Compound  Symmetry  Case  experiment  Method  Result
Y3U2O10  C2/m  -  -  r²SCAN+rVV10  theoretical density 8.02 g/cm^3; E_hull (compound itself excluded from the hull) 2 meV/atom; cohesive energy (E_coh) 7.38 eV atom⁻¹
La11In8Ga12HfO48  F222  -  -  r²SCANh  theoretical density 6.56 g/cm^3; E_hull (compound itself excluded from the hull) 34 meV/atom
indium antimonide-IV  Cmcm, #63  -  InSb (F-43m): density 5.77 g/cm³ (300 K), cohesive energy 2.71 eV per atom  r²SCAN+rVV10  theoretical density 7.03 g/cm^3; E_hull (compound itself excluded from the hull) 136 meV/atom; cohesive energy (E_coh) 2.79 eV atom⁻¹; D(EF) 0.32 per eV per atom
Y5Al2Te2  Cmce  -  -  r²SCAN+rVV10  theoretical density 5.13 g/cm^3; E_hull (compound itself excluded from the hull) -17 meV/atom; cohesive energy (E_coh) 4.77 eV atom⁻¹; D(EF) 0.51 per eV per atom
Ti2Nb2GaC3  P63/mmc, #194  -  -  r2SCAN  theoretical density 6.46 g/cm^3; E_hull (compound itself excluded from the hull) 34 meV/atom; cohesive energy (E_coh) 6.76 eV atom⁻¹; D(EF) 0.58 per eV per atom
SrRh4As12  Im-3, #204  -  -  r2SCAN  theoretical density 7.29 g/cm^3; E_hull (compound itself excluded from the hull) 47 meV/atom; cohesive energy (E_coh) 3.97 eV atom⁻¹; D(EF) 0.54 per eV per atom
AgBi3  Imm2, #44  -  -  r²SCAN+rVV10  theoretical density 10.61 g/cm^3; E_hull (compound itself excluded from the hull) 164 meV/atom; cohesive energy (E_coh) 2.54 eV atom⁻¹; D(EF) 0.43 per eV per atom
Zr36AuGe17N18  P-6m2, #187  -  -  r2SCAN  theoretical density 7.20 g/cm^3; E_hull (compound itself excluded from the hull) 143 meV/atom; cohesive energy (E_coh) 6.28 eV atom⁻¹; D(EF) 0.40 per eV per atom
BaInBi  Pnma, #62  -  -  r²SCAN+rVV10  theoretical density 6.78 g/cm^3; E_hull (compound itself excluded from the hull) 4 meV/atom; cohesive energy (E_coh) 3.28 eV atom⁻¹; D(EF) 0.14 per eV per atom
Cr36Al17C18  P-6m2, #187  ISPIN = 1  -  r2SCAN  theoretical density 5.41 g/cm^3; cohesive energy (E_coh) 4.59 eV atom⁻¹; D(EF) 0.642 per eV per atom
Y4ZnSe3  I4/mmm, #139  -  -  r2SCAN  theoretical density 5.63 g/cm^3; E_hull (compound itself excluded from the hull) 13 meV/atom; D(EF) 0.34 per eV per atom
tricalcium aluminate  R-3, #148  -  Ca3Al2O6 (Pa-3): density 3.04 g/cm³ (293 K)  r2SCAN  theoretical density 2.98 g/cm^3; E_hull (compound itself excluded from the hull) 74 meV/atom; cohesive energy (E_coh) 5.99 eV atom⁻¹
MnIr4Ga3  Pmmm, #47  -  -  r2SCAN  theoretical density 15.45 g/cm^3; E_hull (compound itself excluded from the hull) 9 meV/atom; cohesive energy (E_coh) 5.49 eV atom⁻¹; D(EF) 0.19 per eV per atom
lithium magnesium borate  C2/c, #15  -  -  r2SCAN  theoretical density 2.64 g/cm^3; E_hull (compound itself excluded from the hull) -8 meV/atom; cohesive energy (E_coh) 5.70 eV atom⁻¹
Ag2HgSiO4  P212121, #19  ISPIN = 1  -  r2SCAN  theoretical density 7.41 g/cm^3; cohesive energy (E_coh) 4.01 eV atom⁻¹
Mg2CdTe3  Cmc21, #36  -  -  r2SCAN  theoretical density 4.40 g/cm^3; E_hull (compound itself excluded from the hull) 2 meV/atom; cohesive energy (E_coh) 2.78 eV atom⁻¹
Li2WO4-IV  C2/c  -  -  r2SCAN  theoretical density 6.04 g/cm^3; E_hull (compound itself excluded from the hull) -26 meV/atom; cohesive energy (E_coh) 5.61 eV atom⁻¹
D022 NbAl3  I4/mmm  -  NbAl3 (DO22, I4/mmm): density 4.5 g/cm³ (approximate)  r2SCAN  theoretical density 4.59 g/cm^3; E_hull (compound itself excluded from the hull) -79 meV/atom; cohesive energy (E_coh) 4.79 eV atom⁻¹; D(EF) 0.13 per eV per atom
K6PdSi2  R-3m, #166  -  -  r2SCAN  theoretical density 2.09 g/cm^3; E_hull (compound itself excluded from the hull) 204 meV/atom; cohesive energy (E_coh) 2.03 eV atom⁻¹; D(EF) 0.31 per eV per atom
cation-ordered wurtzite Zn3WN4  -  -  -  r2SCAN  theoretical density 7.41 g/cm^3; E_hull (compound itself excluded from the hull) -187 meV/atom; cohesive energy (E_coh) 4.35 eV atom⁻¹
PtSi64  R-3m, #166  -  -  r2SCAN  theoretical density 2.54 g/cm^3; E_hull (compound itself excluded from the hull) 38 meV/atom; cohesive energy (E_coh) 4.67 eV atom⁻¹
LiScSe2  R-3m, #166  -  -  r2SCAN  theoretical density 4.22 g/cm^3; E_hull (compound itself excluded from the hull) -64 meV/atom
CdZn4O5  Cmc21  -  -  r2SCAN  theoretical density 5.98 g/cm^3; cohesive energy (E_coh) 3.63 eV atom⁻¹
Bi2Ga4O9  Pbam  -  -  r2SCAN  theoretical density 7.14 g/cm^3; E_hull (compound itself excluded from the hull) -21 meV/atom; cohesive energy (E_coh) 4.61 eV atom⁻¹